W₃Ge₂Si₄ in #8, +2.25% biaxial strain in the (100) plane, other dimensions held by PET-OMat-S (machine-learned potential) => energy difference ΔE with respect to the unstrained lattice 21.32 meV atom⁻¹, average in-plane stress (σxx + σyy)/2 (tensile > 0) 10.05 GPa
ordered SnS₁.₅Se₀.₅ in #156, at 1.5 GPa by LDA (remark: doubtful) => one-third of the trace of the high-frequency dielectric tensor 10.84
AuGaCl₄ in #12 by PBEsol+D3 => hole conductivity effective mass (directional harmonic mean) 1.735 m_e
TaWTe₈ in #89 by PBE => volume per atom 30.3 Å³ per atom
GaAl2B3N6 in Cm, -3% uniaxial strain along [100] by PBEsol => hole conductivity effective mass (directional harmonic mean) 0.896 m_e, energy difference ΔE with respect to the unstrained lattice 10.72 meV atom⁻¹, uniaxial tensile stress (negative in compression) -14.02 GPa
ordered BeCd₂Se₀.₅Te₂.₅ in #25 by PBEsol => density 5.680 g/cm^3, mean distance to the closest neighbouring atom 2.603 Å, unit cell dimension a 4.289 Å, cell parameter along the b axis 4.289 Å, c-axis lattice parameter 18.83 Å, average distance from the Be site to its 4 nearest neighbors 2.496 Å
Zr₃PtS₈ in #166 by PBE => CBM effective mass 0.45 m_e
Ge₃C₅ in #8, at 3 GPa by rev-vdW-DF2 => largest C–ligand distance in the first coordination shell 1.759 Å, relative change in volume ΔV/V0 -5.083 %
Sc₃SbSeTe₅ in #8 by PBE (remark: doubtful) => CBM effective mass 0.60 m_e
Ti₆SeS₅ in #187, -1.5% biaxial strain in the (0001) plane by PW91 => density of states N(E) averaged over approximately EF ± 0.4 eV 0.503 states/eV per atom
VSeTe, sheet, +3% uniaxial strain along a shortest lattice vector by PBEsol => ionization energy 5.36 eV
Sc6Y2CN in Fm-3m by PBE => volume per atom 20.5 Å³ per atom
HgInGaS₄ in #39 by PBE0@PBE => calculated smallest direct gap 2.522 eV
ordered TaW₀.₅Mo₀.₅Al₆ in #47, +1.5% shear strain between [001] and [010] by EAM (force field) => tangential stress 0.543 GPa
Ag₃Sb in #221, at 15 GPa by PBEsol => unit cell dimension a 4.054 Å, density 11.10 g/cm^3, mean distance to the closest neighbouring atom 2.866 Å, min. Sb–1NN distance 2.866 Å, largest Sb–ligand distance in the first coordination shell 2.866 Å, relative change in volume ΔV/V0 -10.37 %; vs experimental value: Ag3Sb (orthorhombic) at ambient pressure: density 9.8 g/cm³
sarcopside-type Ni₃P₂O₈ in #14, at 3 GPa by HSE06 => net magnetic moment μ 0.46 μB per atom
chalcopyrite MgSiAs2 in I-42d by PBEsol (remark: doubtful) => static k value 12.5
TiNbSi₄ in #38 by SevenNet-0 (machine-learned potential) => lowest ω_opt(Γ) (< 0 if imaginary) 91.83 cm^-1
AuGaAl in #216, +4.5% biaxial strain in the (001) plane, other dimensions held by WC => density of states N(E) averaged over approximately EF ± 0.2 eV 0.337 states/eV per atom, mean Fermi velocity ⟨vF⟩ 10.10 10⁵ m/s, energy difference ΔE with respect to the unstrained lattice 42.21 meV atom⁻¹, average in-plane stress (σxx + σyy)/2 (tensile > 0) 7.257 GPa
Cs₂Zn₃N₂Te in #191 by PBEsol => calculated electronic band gap 0.75 eV
Mg₂AuCd in #225 by SCAN => volume per atom 18.0 Å³ per atom
Hf₅Zr₂C₇ in #12, -3% biaxial strain in the (100) plane by PBEsol => unit cell dimension a 11.03 Å, cell parameter along the b axis 3.171 Å, c-axis lattice parameter 9.514 Å, density 11.62 g/cm^3, mean distance to the closest neighbouring atom 2.252 Å, min. Zr–1NN distance 2.266 Å
L12 Pt3Sn in Pm-3m, at 7.5 GPa by PBE => density of states N(E) averaged over approximately EF ± 0.2 eV 0.291 states/eV per atom, mean Fermi velocity ⟨vF⟩ 3.225 10⁵ m/s
TiPTe3, sheet by r2SCAN (remark: doubtful) => net magnetic moment μ 0.22 μB per atom
CuCoNi₂Al₄ in #47, -1% uniaxial strain along [010] by PET-OMat-S (machine-learned potential) => energy difference ΔE with respect to the unstrained lattice 0.278 meV atom⁻¹, uniaxial tensile stress (negative in compression) -0.780 GPa
InAlO3 in R3c by PBE => C33 239.6 GPa, C44 84.00 GPa
In5Al3P4As4 in Cm by SevenNet-l3i5+D3(BJ) (machine-learned potential) => Debye temperature ΘD from the average sound velocity 293.7 K
Pb₇SnS₄Se₄ in #65, -1.5% biaxial strain in the (100) plane, other dimensions held by PBE => energy difference ΔE with respect to the unstrained lattice 4.864 meV atom⁻¹, average in-plane stress (σxx + σyy)/2 (tensile > 0) -1.878 GPa
2H-AlN by GW (G₀W₀@PBE) => calculated smallest direct gap 5.786 eV; vs experimental value: band gap 6.2 eV (wurtzite, 298 K)
GeSi5N8 in I-4, -1% uniaxial strain along [110] by PBEsol => volume per atom 9.8 Å³ per atom
ordered BaZr₀.₅Ti₀.₅O₃ in #123 by WC (remark: doubtful: it includes the strain energy of another functional's geometry) => ΔEf -3.27 eV/atom
MgTaNbO₆ in #102, +0.75% biaxial strain in the (001) plane by MACE-MPA-0+D3(BJ) (machine-learned potential) => energy difference ΔE with respect to the unstrained lattice 1.261 meV atom⁻¹, average in-plane stress (σxx + σyy)/2 (tensile > 0) 2.296 GPa